MS0 predicts that LaAuO [P4/nmm] (remark: doubtful: the gap is so narrow that the bands may be inverted) has a mean electron mass of 0.17 electron masses.
DFT (PBEsol) predicts that orthorhombic SrIrO3 [Imma, No. 74] (remark: without LO-TO splitting) has a top optical phonon of 657 cm⁻¹.
DFT (PBEsol) gives monoclinic WO3 (tungsten(VI) oxide) [P2_1/c, No. 14] a theoretical band gap of 1.50 eV. In the lab, WO3 (phase not stated) shows a band gap of 2.7 eV (indirect, approximate).
DFT (PBEsol) predicts that cubic Co7Al [Fm-3m, No. 225] (ε_[001] = -1.5%, uniaxial) has a volume of 10.6 Å³ per atom.
DFT (PBEsol) gives tetragonal CsCd2GaSe4 [I-42m, No. 121] an elastic Debye temperature of 117.5 K.
r²SCAN+rVV10 predicts that tetragonal Cu3Al2 [I4/mmm, No. 139] (remark: doubtful: it includes the strain energy of another functional's geometry) has an energy of formation of -0.22 eV per atom. In experiments on Cu3Al2 (phase not stated), the formation enthalpy is -0.227 eV/atom (298 K).
r2SCAN meta-GGA predicts that RuW2N3 [Cm] (on the lattice of TiW2N3) has a density of states within about 0.2 eV of the Fermi level of 0.420 states/eV per atom, a Drude plasma energy (mean over directions) of 3.924 eV and a resistivity times mean free path, ρλ (mean over directions) of 12.79 10⁻¹⁶ Ω m².
SevenNet-l3i5 (machine-learned potential) predicts that hexagonal BaZnOS (barium zinc oxysulfide) [P6_3mc, No. 186] has a lowest optical phonon at the zone centre (negative if imaginary) of 45.36 cm⁻¹.